Nb4B3C2 (Cmcm, #63) | DFT-r2SCAN | net magnetization 0.00 μ_B/atom